Simulation summary

With RPBE on r²SCAN geometries, we obtain for the recoil ejection of Cu from the surface of clean Cu$_2$O(111) (kick along the outward normal to the Cu atom, which has 1 Cu-O bond to the surface and lies 1.23 Å below the highest atom, 1.24 nm² cell at 0 K) (remark: not checked against measurements) a frozen-geometry removal energy E$_{rem}$ of neutral Cu of 2.44 eV. Calculations on the recoil ejection of HfS from the surface of HfO$_2$(-111) (monoclinic phase), bare surface modified by O → S exchange at 3.1 nm⁻² (kick along the outward normal to the group HfS as a whole with ligands that it shared with its neighbours, which has 4 Hf-O, 1 Hf-S and 1 S-Hf bonds to the surface and whose Hf lies 1.48 Å below the highest atom, 1.31 nm² cell at 0 K) with r²SCAN+rVV10 on r²SCAN geometries (remark: not checked against measurements) yield an E$_{removal}$ (neutral HfS to infinite separation, unrelaxed) of 18.13 eV.